At the ωB97M-V//ωB97X-D3(BJ) level, an intermediate of the gas-phase ligand exchange Ir(acac)(CO)2 + SiH2Cl2 → IrCl(CO)2 + SiH2ClOC(CH3)(CHC(CH3)(O)) (singlet, with both the old and the new bonds; acac: acetylacetonate) (remark: not checked against measurements) shows an enthalpy at 298 K relative to the separated reactants of 78.9 kJ/mol.
At the PBE0-D3(BJ)//ωB97X-D3(BJ) level, the reactant complex of the gas-phase reaction Si(CH3)2(N(CH3)2)2 + cyclo[OSiH2OSiH2OSiH2] → Si(CH3)2(N(CH3)2)(OSiH2OSiH2OSiH2N(CH3)2) (singlet; second reactant: a molecular model of a siloxane ring of three Si; surface modeled: silica) (remark: not checked against measurements) shows an enthalpy at 298 K relative to the separated reactants of -19.4 kJ/mol.
At the PBE0-D3(BJ)//ωB97X-D3(BJ) level, the reactant complex of the gas-phase ligand exchange MoCp(CO)2(NO) + AlH3 → MoH(CO)2(NO) + AlH2Cp (singlet) (remark: not checked against measurements) shows an enthalpy at 298 K relative to the separated reactants of -56.5 kJ/mol.
At the PBE0-D3(BJ)//ωB97X-D3(BJ) level, an intermediate of the gas-phase ligand exchange CoCp2 + AlCl3 → CoCpCl + AlCpCl2 (doublet, with both the old and the new bonds) (remark: not checked against measurements) shows an enthalpy at 298 K relative to the separated reactants of -54.3 kJ/mol.
According to PBE0-D3(BJ)//ωB97X-D3(BJ), the product complex of the gas-phase protolysis Cu(acac)2 + HI → Cu(acac)I + Hacac (doublet; Hacac: acetylacetone (enol), acac: acetylacetonate) (remark: not checked against measurements) has an enthalpy at 298 K relative to the separated reactants of -65.1 kJ/mol.
According to PW6B95-D3(BJ)//ωB97X-D3(BJ), an intermediate in the gas-phase formation of WH(O)Cl3 and BH2Cl from WOCl4 and BH3 via ligand exchange (singlet, both breaking and forming bonds present) (remark: not checked against measurements) has an enthalpy at 298 K relative to the separated reactants of -68.7 kJ/mol.
According to ωB97M-V//ωB97X-D3(BJ), the product complex of the gas-phase abstraction TiBr4 + CH3 → TiBr3 + CH3Br (doublet) (remark: not checked against measurements) has an enthalpy at 298 K relative to the separated reactants of -79.1 kJ/mol.
According to PBE0-D3(BJ)//ωB97X-D3(BJ), the pre-reactive complex of the abstraction HfI4 + H → HfI3 + HI in the gas phase (spin-1/2 state) (remark: not checked against measurements; strong spin-orbit coupling is left out) has an enthalpy at 298 K relative to the separated reactants of -37.2 kJ/mol.
At the ωB97M-V//ωB97X-D3(BJ) level, the complex of HfHF3 with SiHCl2F formed when HfF4 and SiH2Cl2 exchange ligands in the gas phase (singlet spin state) (remark: not checked against measurements) shows an enthalpy at 298 K relative to the separated reactants of 40.2 kJ/mol.
According to PBE0-D3(BJ)//ωB97X-D3(BJ), the reactant complex of the gas-phase abstraction Ru(CH2CHCHCH2)(PhEt) + Cl → Ru(cyclo[C(CHCH3)CHCHCHCHCH])(CH2CHCHCH2) + HCl (doublet; PhEt: ethylbenzene) (remark: not checked against measurements) has an enthalpy at 298 K relative to the separated reactants of -171.2 kJ/mol.
At the PBE0-D3(BJ)//ωB97X-D3(BJ) level, the reactant-side complex (gas-phase silylation, MoBr4 + Si2H6 → Mo(SiH3)Br3 + SiH3Br) (spin multiplicity 3) (remark: not checked against measurements) shows an enthalpy at 298 K relative to the separated reactants of -15.3 kJ/mol.
At the r2SCAN-D4//ωB97X-D3(BJ) level, the reactant complex of the gas-phase abstraction Pt(CH3)2(cod) + CH3 → Pt(CH2)(CH3)(cod) + CH4 (doublet; cod: 1,5-cyclooctadiene) (remark: not checked against measurements) shows an enthalpy at 298 K relative to the separated reactants of -29.1 kJ/mol.
According to PBE0-D3(BJ)//ωB97X-D3(BJ), the complex of NbClF4 with AlCl2F formed when NbF5 and AlCl3 exchange ligands in the gas phase (singlet spin state) (remark: not checked against measurements) has an enthalpy at 298 K relative to the separated reactants of -127.3 kJ/mol.
At the ωB97M-V//ωB97X-D3(BJ) level, the product complex of the gas-phase protolysis RhCp(CO)2 + N2H4 → Rh(NH2NH)(CO)2 + CpH (singlet spin state) (remark: not checked against measurements) shows an enthalpy at 298 K relative to the separated reactants of 67.5 kJ/mol.
According to PW6B95-D3(BJ)//ωB97X-D3(BJ), the pre-reactive complex of the abstraction GeCl2 + H → GeCl + HCl in the gas phase (spin-1/2 state) (remark: not checked against measurements) has an enthalpy at 298 K relative to the separated reactants of -136.0 kJ/mol.
At the PW6B95-D3(BJ)//ωB97X-D3(BJ) level, the product complex of the gas-phase ligand exchange Ir(acac)(cod) + SiH2Cl2 → Ir(cod)Cl + SiH2ClOC(CH3)(CHC(CH3)(O)) (singlet; acac: acetylacetonate, cod: 1,5-cyclooctadiene) (remark: not checked against measurements) shows an enthalpy at 298 K relative to the separated reactants of -48.5 kJ/mol.